Simulation summary

- Sm(SeO₃)Cl in Pnma, orthorhombic: r2SCAN meta-GGA static k value 8.5